Relaxed structures from a DFT study of these cases:
- an O vacancy with added Cl near the interface of amorphous SiO2 on β-Ga2O3(-201)
- an O vacancy near the interface of amorphous SiO2 on β-Ga2O3(-201)

They can include metastable forms and reference structures, such as a clean host or a free molecule. Learned potentials proposed many of the starting structures, and made any amorphous part.

A periodic cell (ClGa60O155Si33, charge +2, net moment 1 μB), relaxed in r2SCAN:
249
Lattice="10.5862 0 0 0.3246 10.5813 0 0 0 27.0751" pbc="T T T"
Ga 4.116 6.842 0.286
Ga 8.008 0.607 0.358
Ga 10.296 2.907 0.601
Ga 1.774 4.795 0.692
O 9.789 1.134 0.85
O 3.533 5.179 0.894
O 5.836 7.189 0.9
O 8.064 9.42 0.916
O 1.463 3.049 1.124
O 8.972 6.547 1.06
O 2.092 0.379 1.216
Ga 6.388 8.855 1.291
O 10.774 8.901 1.268
O 6.94 1.656 1.407
O 3.056 8.017 1.368
O 4.168 2.423 1.543
O 6.302 4.505 1.487
O 5.159 10.148 1.509
O 9.105 3.868 1.565
O 0.852 6.004 1.692
Ga 0.147 0.087 2.268
Ga 7.473 3.256 2.262
Ga 4.575 4.244 2.295
Ga 6.645 6.15 2.323
Ga 9.052 8.469 2.272
Ga 5.407 1.152 2.421
Ga 1.493 7.577 2.42
Ga 3.536 9.625 2.376
Ga 2.391 2.105 2.459
Ga 9.717 5.482 2.535
O 7.221 8.007 2.974
O 0.766 1.534 3.337
O 1.739 9.349 3.315
O 9.547 10.061 3.276
O 3.526 0.819 3.426
O 5.705 2.871 3.431
O 3.003 3.694 3.38
O 7.982 5.32 3.448
O 5.129 5.742 3.42
O 10.063 7.305 3.42
O 6.408 0.09 3.672
O 8.506 2.298 3.651
O 0.161 4.392 3.72
O 4.558 8.588 3.664
O 2.353 6.553 3.771
Ga 8.079 0.607 4.199
Ga 10.2 2.72 4.198
Ga 1.859 4.85 4.236
Ga 4.058 6.934 4.274
Ga 6.23 9.025 4.276
Ga 1.548 9.462 5.214
Ga 3.426 0.974 5.296
Ga 5.583 3.113 5.271
Ga 7.781 5.261 5.292
Ga 9.948 7.356 5.288
O 7.277 3.58 5.839
O 1.046 7.808 5.847
O 3.229 9.88 5.825
O 5.107 1.435 5.865
O 9.472 5.683 5.892
O 0.043 0.075 5.98
O 2.262 2.188 6.047
O 4.433 4.316 6.042
O 6.595 6.463 6.012
O 8.733 8.549 5.99
O 7.895 0.745 6.06
O 10.082 2.85 6.064
O 1.685 4.961 6.091
O 3.865 7.085 6.111
O 6.029 9.195 6.091
Ga 0.689 1.6 7.044
Ga 9.403 10.071 7.042
Ga 6.112 0.391 7.124
Ga 8.297 2.496 7.072
Ga 2.893 3.728 7.092
Ga 10.51 4.589 7.11
Ga 5.065 5.836 7.092
Ga 2.092 6.72 7.09
Ga 7.217 7.959 7.112
Ga 4.247 8.841 7.115
O 9.501 1.251 8.072
O 1.114 3.351 8.134
O 3.292 5.467 8.108
O 0.552 6.122 8.135
O 5.471 7.592 8.101
O 2.702 8.25 8.117
O 7.625 9.713 8.097
O 4.858 10.401 8.107
O 6.779 1.912 8.171
O 8.953 3.982 8.164
O 1.68 0.524 8.272
O 3.935 2.682 8.325
O 6.112 4.763 8.299
O 8.261 6.858 8.309
O 10.421 8.989 8.255
Ga 9.953 7.317 8.844
Ga 3.35 1.023 8.86
Ga 7.785 5.186 8.911
Ga 1.522 9.433 8.864
Ga 5.607 3.113 8.958
Ga 9.354 1.377 9.906
Ga 0.976 3.466 10.008
Ga 3.163 5.583 9.962
Ga 5.329 7.699 9.959
Ga 7.462 9.855 9.967
O 9.178 10.287 10.43
O 4.858 6.009 10.469
O 7.036 8.136 10.454
O 0.413 1.82 10.568
O 2.655 3.933 10.587
O 3.116 1.208 10.676
O 9.852 7.359 10.708
O 4.269 8.944 10.737
O 1.354 9.469 10.701
O 5.636 3.29 10.808
O 7.679 5.243 10.79
O 2.094 6.832 10.783
O 6.002 0.386 10.861
O 10.393 4.634 10.89
O 8.326 2.331 11.237
Ga 8.029 7.076 11.638
Ga 10.262 9.204 11.619
Ga 4.264 0.05 11.699
Ga 0.556 6.214 11.682
Ga 5.759 4.959 11.8
Ga 2.757 8.403 11.791
Ga 1.479 0.751 11.873
Ga 8.821 4.168 11.937
Ga 6.438 1.915 12.003
Ga 3.528 2.926 12.02
O 8.693 8.685 12.529
O 6.403 6.516 12.636
O 2.992 10.09 12.638
O 10.412 0.199 12.658
O 4.724 1.657 12.705
O 4.214 4.506 12.849
O 0.753 7.872 12.837
Ga 9.156 1.456 12.878
O 1.932 2.356 12.89
O 8.999 5.94 12.944
O 1.461 5.183 13
O 3.733 7.35 13.092
O 6.95 3.648 13.17
O 7.54 0.755 13.324
O 9.702 3.146 13.311
Ga 0.855 3.576 13.735
Ga 3.101 5.751 13.668
Ga 7.754 9.54 13.804
Ga 5.48 7.484 13.895
Cl 5.501 9.775 14.041
Si 8.477 6.487 14.45
Si 0.601 7.857 14.473
O 7.45 7.784 14.566
Si 6.968 3.8 14.838
O 0.86 9.361 14.946
O 1.72 6.839 15.065
O 9.832 7.162 15.053
O 7.805 5.182 15.153
O 0.698 4.209 15.438
O 7.641 2.478 15.514
O 5.481 3.908 15.505
O 4.883 7.014 15.524
O 9.143 0.233 15.619
O 3.123 5.093 15.668
Si 1.5 5.476 15.982
Si 0.425 10.391 16.11
O 1.031 1.137 16.26
Si 8.051 1.197 16.411
O 3.191 2.715 16.369
Si 4.152 4.011 16.412
Si 4.837 7.906 16.843
O 6.788 0.308 16.908
O 3.861 9.229 16.85
O 6.355 8.415 17.178
Si 2.061 1.954 17.253
O 0.933 5.944 17.385
O 0.491 9.505 17.444
O 8.907 1.643 17.692
O 4.437 4.466 17.943
Si 6.699 9.744 18.03
O 2.946 0.958 18.129
O 4.208 7.044 18.069
O 8.146 4.077 18.178
O 1.29 2.928 18.297
Si 3.751 10.026 18.28
O 9.105 6.389 18.699
Si 4.844 5.785 18.843
O 6.444 6.003 18.777
Si 10.725 6.239 18.776
O 5.299 10.076 18.827
Si 8.473 2.656 18.865
Si 0.952 9.168 18.965
O 7.951 9.492 19.03
Si 7.888 5.392 19.097
O 2.543 9.386 19.169
O 0.698 7.625 19.334
O 7.09 2.145 19.542
Si 0.63 3.398 19.718
O 0.504 5.008 19.736
O 10.504 10.073 19.839
O 9.74 2.74 19.859
Si 8.961 9.754 20.283
O 4.301 5.783 20.36
O 7.873 4.918 20.643
Si 6.914 1.527 21.042
O 1.467 3.018 21.024
O 8.043 0.392 21.138
O 5.429 0.916 21.22
O 9.078 8.508 21.314
O 3.273 10.292 21.732
Si 7.288 4.31 22.033
Si 4.383 5.543 21.978
O 7.315 2.693 22.081
Si 4.127 0.793 22.17
O 5.729 4.684 22.224
O 3.52 2.263 22.327
Si 2.318 3.318 22.363
O 3.013 4.774 22.393
O 0.865 8.778 22.545
Si 9.806 8.625 22.765
Si 2.14 9.768 22.829
O 4.511 6.854 22.936
O 8.262 4.889 23.177
O 1.157 0.56 23.347
O 9.245 9.971 23.501
O 4.649 0.387 23.646
O 9.319 7.317 23.591
O 1.376 3.103 23.696
O 3.054 9.175 24.025
Si 8.26 6.194 24.129
O 6.729 6.633 24.265
Si 0.852 1.733 24.383
Si 5.204 7.127 24.408
O 9.858 1.607 24.726
Si 4.396 9.866 24.652
O 5.465 8.693 24.811
Si 8.951 0.235 24.871
O 8.708 5.77 25.615
O 4.265 6.547 25.584
O 7.633 0.705 25.657
O 1.578 1.473 25.839
O 9.907 9.725 25.925
O 4.043 10.56 26.085
O 0.222 7.24 26.307
O 1.794 9.395 26.338
Si 2.221 0.21 26.641
O 0.149 4.645 26.712
Si 0.359 8.794 26.681
Si 9.782 6.045 26.755

A periodic cell (ClGa60O155Si33, charge +3), relaxed in r2SCAN:
249
Lattice="10.5862 0 0 0.3246 10.5813 0 0 0 27.0751" pbc="T T T"
Ga 4.107 6.838 0.312
Ga 7.998 0.606 0.361
Ga 10.277 2.901 0.611
Ga 1.764 4.782 0.676
O 9.775 1.13 0.851
O 3.517 5.175 0.883
O 5.83 7.181 0.909
O 8.056 9.416 0.914
O 1.429 3.058 1.145
O 8.983 6.542 1.056
O 2.071 0.367 1.216
Ga 6.379 8.856 1.294
O 10.772 8.896 1.268
O 6.941 1.671 1.404
O 3.039 8.013 1.369
O 4.129 2.412 1.513
O 6.301 4.497 1.5
O 5.139 10.136 1.491
O 9.086 3.868 1.574
O 0.848 5.994 1.696
Ga 4.54 4.141 2.249
Ga 0.155 0.098 2.27
Ga 5.339 1.206 2.349
Ga 7.473 3.246 2.322
Ga 9.042 8.481 2.277
Ga 2.45 2.104 2.418
Ga 6.606 6.154 2.356
Ga 1.466 7.587 2.418
Ga 3.528 9.628 2.383
Ga 9.704 5.477 2.54
O 7.207 8.01 2.98
O 0.796 1.533 3.332
O 1.728 9.344 3.318
O 9.542 10.066 3.273
O 3.518 0.781 3.442
O 2.993 3.688 3.422
O 5.09 5.7 3.402
O 10.051 7.303 3.417
O 5.796 2.896 3.457
O 7.962 5.314 3.452
O 6.38 0.116 3.632
O 8.537 2.289 3.663
O 0.14 4.398 3.735
O 4.545 8.568 3.658
O 2.321 6.564 3.783
Ga 8.053 0.605 4.184
Ga 10.236 2.702 4.205
Ga 1.846 4.845 4.238
Ga 4.047 6.912 4.264
Ga 6.204 9.059 4.258
Ga 1.555 9.467 5.211
Ga 3.428 0.979 5.291
Ga 5.606 3.121 5.276
Ga 7.791 5.258 5.302
Ga 9.954 7.357 5.286
O 1.054 7.809 5.848
O 3.232 9.883 5.836
O 5.108 1.446 5.873
O 7.294 3.585 5.867
O 9.478 5.688 5.899
O 0.051 0.075 5.985
O 6.599 6.458 6.017
O 8.744 8.547 5.997
O 7.892 0.743 6.054
O 2.27 2.185 6.064
O 10.095 2.85 6.071
O 4.447 4.312 6.056
O 1.689 4.964 6.097
O 3.867 7.077 6.105
O 6.033 9.2 6.082
Ga 0.694 1.6 7.048
Ga 9.409 10.072 7.036
Ga 6.124 0.393 7.117
Ga 8.309 2.496 7.078
Ga 2.895 3.728 7.094
Ga 10.517 4.589 7.114
Ga 5.072 5.838 7.098
Ga 2.098 6.715 7.091
Ga 7.225 7.959 7.103
Ga 4.257 8.839 7.104
O 9.504 1.247 8.072
O 1.123 3.355 8.139
O 3.3 5.465 8.111
O 0.559 6.123 8.14
O 5.475 7.595 8.1
O 2.713 8.248 8.118
O 7.631 9.712 8.094
O 4.868 10.4 8.108
O 6.789 1.908 8.18
O 8.967 3.981 8.179
O 1.681 0.525 8.28
O 3.941 2.683 8.336
O 6.115 4.766 8.313
O 8.262 6.861 8.317
O 10.43 8.989 8.259
Ga 3.355 1.021 8.848
Ga 9.957 7.316 8.847
Ga 7.794 5.186 8.915
Ga 1.531 9.43 8.862
Ga 5.617 3.11 8.961
Ga 9.352 1.384 9.905
Ga 0.975 3.48 10.006
Ga 3.17 5.579 9.962
Ga 5.338 7.699 9.956
Ga 7.475 9.857 9.959
O 9.188 10.289 10.431
O 4.861 6.015 10.477
O 7.036 8.146 10.463
O 0.414 1.831 10.563
O 2.66 3.93 10.591
O 3.114 1.191 10.673
O 9.859 7.368 10.713
O 4.265 8.948 10.732
O 1.372 9.474 10.708
O 5.633 3.291 10.816
O 7.68 5.246 10.796
O 2.092 6.828 10.775
O 6.014 0.396 10.854
O 10.395 4.641 10.895
O 8.332 2.335 11.24
Ga 8.036 7.083 11.642
Ga 10.267 9.207 11.624
Ga 4.292 0.049 11.673
Ga 0.558 6.214 11.691
Ga 5.769 4.966 11.807
Ga 2.753 8.378 11.78
Ga 1.47 0.776 11.854
Ga 8.825 4.175 11.944
Ga 6.462 1.925 12.002
Ga 3.529 2.952 12.033
O 8.702 8.692 12.538
O 6.409 6.526 12.637
O 2.997 10.096 12.615
O 10.424 0.205 12.655
O 4.729 1.661 12.686
O 0.769 7.876 12.837
Ga 9.164 1.46 12.891
O 1.941 2.355 12.895
O 4.222 4.52 12.86
O 9.005 5.947 12.947
O 1.475 5.182 13.001
O 3.734 7.359 13.088
O 6.955 3.652 13.171
O 7.543 0.76 13.32
O 9.712 3.15 13.312
Ga 0.862 3.582 13.743
Ga 3.106 5.763 13.693
Ga 7.769 9.548 13.819
Ga 5.488 7.493 13.896
Cl 5.499 9.786 14.027
Si 8.482 6.495 14.454
Si 0.61 7.861 14.476
O 7.451 7.792 14.571
Si 6.974 3.804 14.842
O 0.873 9.367 14.942
O 1.725 6.837 15.067
O 9.838 7.173 15.053
O 7.807 5.19 15.153
O 0.702 4.212 15.444
O 7.648 2.48 15.509
O 5.485 3.909 15.504
O 4.872 7.017 15.513
O 9.143 0.231 15.608
O 3.127 5.094 15.677
Si 1.504 5.478 15.993
Si 0.426 10.392 16.109
O 1.03 1.14 16.256
Si 8.054 1.197 16.408
O 3.194 2.713 16.359
Si 4.157 4.007 16.415
Si 4.83 7.904 16.84
O 3.85 9.223 16.848
O 6.79 0.306 16.897
Si 2.062 1.956 17.248
O 6.348 8.414 17.164
O 0.935 5.95 17.392
O 0.486 9.504 17.441
O 8.915 1.64 17.685
O 4.442 4.457 17.947
Si 6.696 9.741 18.019
O 2.951 0.96 18.121
O 4.208 7.034 18.064
O 8.158 4.077 18.177
O 1.298 2.934 18.293
Si 3.748 10.026 18.276
O 9.11 6.388 18.709
Si 4.849 5.78 18.841
O 6.448 6 18.774
Si 10.73 6.239 18.787
O 5.298 10.072 18.818
Si 8.486 2.655 18.86
Si 0.945 9.172 18.966
O 7.948 9.485 19.017
Si 7.892 5.39 19.097
O 2.536 9.397 19.168
O 0.701 7.629 19.341
O 7.101 2.143 19.533
Si 0.642 3.396 19.717
O 0.515 5.007 19.744
O 10.492 10.075 19.836
O 9.752 2.737 19.857
Si 8.949 9.748 20.275
O 4.304 5.778 20.36
O 7.87 4.915 20.644
Si 6.906 1.527 21.03
O 1.49 3.005 21.017
O 8.014 0.374 21.137
O 5.404 0.947 21.195
O 9.071 8.499 21.305
O 3.259 10.306 21.724
Si 7.286 4.303 22.03
Si 4.38 5.53 21.974
O 7.31 2.686 22.076
Si 4.121 0.794 22.162
O 5.728 4.679 22.232
O 3.509 2.253 22.392
Si 2.307 3.314 22.375
O 3.011 4.768 22.396
O 0.859 8.783 22.531
Si 9.803 8.62 22.752
Si 2.13 9.773 22.821
O 4.513 6.843 22.941
O 8.254 4.883 23.18
O 1.155 0.557 23.366
O 9.236 9.958 23.497
O 4.68 0.344 23.617
O 9.327 7.309 23.58
O 1.344 3.11 23.694
O 3.053 9.164 24.005
Si 8.268 6.193 24.12
O 6.737 6.649 24.262
Si 0.832 1.738 24.388
Si 5.207 7.119 24.406
Si 4.38 9.865 24.644
O 9.836 1.601 24.72
O 5.439 8.681 24.843
Si 8.943 0.222 24.865
O 8.7 5.778 25.612
O 4.271 6.551 25.596
O 7.619 0.681 25.655
O 1.548 1.488 25.85
O 9.903 9.719 25.925
O 3.7 0.003 26.058
O 0.23 7.237 26.305
O 1.792 9.402 26.327
Si 2.209 0.225 26.642
O 10.72 4.641 26.709
Si 9.783 6.046 26.748
Si 0.361 8.792 26.68

A periodic cell (ClGa60O155Si33, charge -1), relaxed in r2SCAN:
249
Lattice="10.5862 0 0 0.3246 10.5813 0 0 0 27.0751" pbc="T T T"
Ga 4.093 6.856 0.32
Ga 7.987 0.609 0.378
Ga 10.256 2.908 0.656
Ga 1.758 4.776 0.703
O 9.777 1.123 0.835
O 3.51 5.179 0.843
O 5.821 7.196 0.903
O 8.039 9.41 0.89
O 1.423 3.037 1.117
O 8.966 6.57 1.068
O 2.063 0.336 1.224
Ga 6.369 8.861 1.344
O 10.762 8.899 1.264
O 6.926 1.663 1.397
O 3.023 8.019 1.381
O 4.107 2.393 1.47
O 6.287 4.494 1.451
O 5.122 10.13 1.519
O 9.055 3.891 1.562
O 0.82 6.005 1.673
Ga 4.554 4.101 2.218
Ga 0.149 0.088 2.282
Ga 5.307 1.227 2.344
Ga 7.432 3.255 2.305
Ga 6.577 6.121 2.328
Ga 9.03 8.465 2.265
Ga 2.47 2.107 2.409
Ga 1.47 7.562 2.441
Ga 3.521 9.62 2.432
Ga 9.682 5.483 2.555
O 7.202 8.009 2.976
O 9.516 10.065 3.247
O 0.783 1.538 3.306
O 1.703 9.329 3.327
O 5.771 2.888 3.448
O 2.973 3.694 3.393
O 7.942 5.327 3.447
O 5.071 5.692 3.38
O 10.042 7.303 3.417
O 3.483 0.758 3.456
O 6.365 0.099 3.615
O 8.53 2.281 3.625
O 0.136 4.384 3.707
O 4.548 8.541 3.663
O 2.325 6.54 3.775
Ga 8.028 0.613 4.166
Ga 10.218 2.695 4.194
Ga 1.84 4.83 4.239
Ga 4.045 6.883 4.276
Ga 6.201 9.05 4.273
Ga 1.519 9.446 5.229
Ga 3.395 0.952 5.305
Ga 5.566 3.11 5.261
Ga 7.745 5.26 5.298
Ga 9.912 7.353 5.292
O 7.264 3.575 5.83
O 1.014 7.788 5.837
O 3.202 9.849 5.824
O 5.08 1.429 5.852
O 9.448 5.67 5.862
O 0.01 0.066 5.96
O 7.862 0.739 6.028
O 2.231 2.168 6.046
O 10.069 2.839 6.049
O 4.405 4.3 6.045
O 6.548 6.461 5.997
O 8.688 8.546 5.962
O 1.65 4.945 6.088
O 3.825 7.061 6.107
O 5.993 9.19 6.082
Ga 0.661 1.582 7.05
Ga 9.358 10.066 7.03
Ga 6.075 0.382 7.117
Ga 8.273 2.489 7.053
Ga 2.864 3.704 7.095
Ga 10.479 4.578 7.103
Ga 5.027 5.824 7.104
Ga 2.051 6.701 7.091
Ga 7.172 7.958 7.115
Ga 4.204 8.819 7.127
O 9.474 1.236 8.04
O 6.75 1.907 8.133
O 1.083 3.334 8.121
O 8.923 3.982 8.131
O 3.243 5.443 8.1
O 0.506 6.117 8.118
O 5.425 7.575 8.1
O 2.649 8.232 8.112
O 7.592 9.709 8.075
O 4.815 10.387 8.076
O 10.386 8.972 8.22
O 1.661 0.49 8.254
O 3.906 2.65 8.321
O 6.092 4.738 8.269
O 8.239 6.837 8.255
Ga 3.328 0.989 8.886
Ga 5.581 3.092 8.946
Ga 7.756 5.18 8.906
Ga 9.909 7.313 8.85
Ga 1.471 9.417 8.883
Ga 9.309 1.379 9.882
Ga 0.931 3.443 9.999
Ga 3.098 5.565 9.96
Ga 5.28 7.669 9.99
Ga 7.391 9.862 9.974
O 4.804 5.957 10.414
O 7.001 8.124 10.381
O 9.116 10.287 10.395
O 0.396 1.78 10.512
O 2.613 3.902 10.567
O 5.853 0.418 10.701
O 3.054 1.167 10.682
O 9.803 7.357 10.696
O 4.181 8.918 10.709
O 1.259 9.443 10.704
O 5.598 3.276 10.785
O 10.362 4.633 10.836
O 7.639 5.259 10.756
O 2.027 6.804 10.784
O 8.317 2.418 11.08
Ga 0.464 6.214 11.679
Ga 7.944 7.124 11.691
Ga 10.131 9.205 11.659
Ga 4.541 10.58 11.747
Ga 1.406 0.719 11.847
Ga 5.727 4.928 11.786
Ga 2.683 8.386 11.799
Ga 6.369 1.866 11.93
Ga 8.774 4.157 11.869
Ga 3.463 2.888 12
O 6.284 6.548 12.494
O 10.342 0.205 12.645
O 8.594 8.66 12.564
O 2.9 10.069 12.635
O 4.654 1.649 12.678
Ga 9.055 1.449 12.844
O 4.157 4.475 12.824
O 0.72 7.869 12.849
O 1.868 2.332 12.873
O 8.993 5.888 12.905
O 1.393 5.167 12.982
O 7.408 0.889 13.098
O 6.919 3.742 13.136
O 3.697 7.334 13.064
O 9.658 3.137 13.256
Ga 3.051 5.747 13.572
Ga 0.792 3.555 13.704
Cl 5.541 9.699 13.833
Ga 5.512 7.477 13.889
Ga 8.07 9.47 14.296
Si 8.509 6.335 14.456
Si 0.585 7.845 14.482
O 7.339 7.412 14.593
Si 7.027 3.752 14.793
O 1.711 6.802 15.046
O 9.832 7.107 15.044
O 0.926 9.325 15.002
O 8.056 4.957 15.191
O 0.751 4.153 15.437
O 7.581 2.377 15.453
O 5.566 4.013 15.503
O 4.771 7.133 15.525
O 9.529 0.598 15.697
O 3.152 5.088 15.704
Si 1.531 5.442 15.958
Si 0.641 10.439 16.139
O 1.42 1.032 16.368
Si 8.163 1.191 16.378
Si 4.263 4.104 16.434
O 3.396 2.751 16.525
Si 4.856 8.014 16.829
O 3.942 9.382 16.915
O 6.935 0.321 17.018
O 6.402 8.443 17.154
Si 2.283 1.961 17.385
O 0.948 5.917 17.367
O 0.572 9.546 17.482
O 8.883 1.771 17.71
O 4.587 4.61 17.951
Si 6.811 9.723 18.045
O 4.258 7.178 18.109
O 8.053 4.179 18.223
O 3.173 1.064 18.377
O 1.369 2.902 18.358
Si 3.887 10.091 18.387
Si 0.221 6.254 18.772
O 9.186 6.418 18.771
Si 8.43 2.75 18.867
Si 4.912 5.925 18.866
O 6.508 6.199 18.916
O 5.441 10.036 18.918
Si 1.052 9.189 18.978
O 8.057 9.412 19.05
Si 7.919 5.487 19.163
O 2.631 9.443 19.214
O 0.818 7.633 19.318
O 7.076 2.219 19.602
Si 0.649 3.422 19.725
O 0.611 5.037 19.743
O 9.722 2.855 19.842
O 10.6 10.061 19.889
Si 9.045 9.753 20.287
O 4.323 5.847 20.372
O 7.92 4.971 20.701
O 8.127 0.425 21.098
Si 6.974 1.541 21.073
O 1.402 3.03 21.083
O 5.522 0.872 21.322
O 9.129 8.523 21.343
O 3.34 10.277 21.753
Si 4.411 5.559 21.974
O 7.369 2.705 22.125
Si 7.322 4.325 22.064
Si 4.16 0.814 22.188
O 3.559 2.293 22.189
O 5.752 4.686 22.222
Si 2.344 3.324 22.354
O 3.039 4.782 22.378
O 0.906 8.775 22.576
Si 9.843 8.643 22.795
Si 2.183 9.771 22.839
O 4.53 6.862 22.936
O 8.283 4.897 23.223
O 1.201 0.578 23.31
O 9.289 10.004 23.503
O 9.335 7.338 23.614
O 4.563 0.519 23.726
O 1.477 3.091 23.73
O 3.083 9.18 24.04
Si 8.277 6.213 24.162
O 6.74 6.638 24.264
Si 0.932 1.717 24.402
Si 5.23 7.179 24.397
O 9.938 1.601 24.747
O 5.545 8.761 24.664
Si 4.418 9.888 24.667
Si 8.999 0.249 24.894
O 8.704 5.803 25.646
O 4.281 6.681 25.591
O 7.678 0.736 25.652
O 1.688 1.426 25.818
O 9.918 9.701 25.915
O 4.087 10.458 26.145
O 0.231 7.235 26.304
O 1.797 9.381 26.32
Si 2.261 0.165 26.677
O 10.713 4.641 26.711
Si 0.369 8.784 26.694
Si 9.793 6.049 26.791
